Computed values

Calculations on BaSb2O6 (P-31m, no. 162) (+1.2% biaxial strain in the (0001) plane) with PW91 yield a lowest zone-centre optic mode frequency (negative when imaginary) of 88.46 1/cm.
Calculations on GaBBi2 (P-4m2, no. 115) (at 4 GPa) with r²SCAN yield a N(E) within ~0.2 eV of E_F of 0.083 states/eV per atom.
Calculations on CoNiTi2O6 (R3, no. 146) with PBE yield an a-axis lattice constant of 5.076 angstrom, a unit-cell parameter c of 13.89 angstrom, a mass density of 4.972 g cm⁻³ and a mean distance to the closest neighbouring atom of 1.919 angstrom.
Calculations on La2AuAgSb4 (P-4m2, no. 115) with PET-OMat-S (machine-learned potential) yield a compression modulus of 60 GPa.
Calculations on ordered PdNiGe0.5Si1.5 (Pm, no. 6) (+1.5% biaxial strain in the (001) plane) with PBEsol yield an a-axis lattice constant of 5.482 angstrom, a cell parameter along the b axis of 3.472 angstrom, a unit-cell parameter c of 5.778 angstrom, a mass density of 7.356 g cm⁻³, a mean distance to the closest neighbouring atom of 2.354 angstrom and a shortest Pd–neighbor distance in the first coordination shell of 2.335 angstrom.
With PET-OMAD-S (machine-learned potential), we obtain for PbGeSSe (Pmn21, no. 31) an atomic volume of 24.1 Å^3/atom.
Calculations on Zr2Ta3 (R-3m, no. 166) with PET-OMat-S (machine-learned potential) yield a compression modulus of 133 GPa.
Calculations on NbVO5 (Cm, no. 8) (-1.5% biaxial strain in the (001) plane) with PBEsol yield an a-axis lattice constant of 12.09 angstrom, a cell parameter along the b axis of 3.644 angstrom, a unit-cell parameter c of 4.070 angstrom, a mass density of 4.145 g cm⁻³, a mean distance to the closest neighbouring atom of 1.753 angstrom and a shortest O–neighbor distance in the first coordination shell of 1.587 angstrom.